{"formula": "Lu3P3S2Zn2", "sg": "R-3m, rhombohedral", "xc": "r2SCAN+rVV10", "modulus of elasticity in shear [GPa]": 50, "E [GPa]": 126}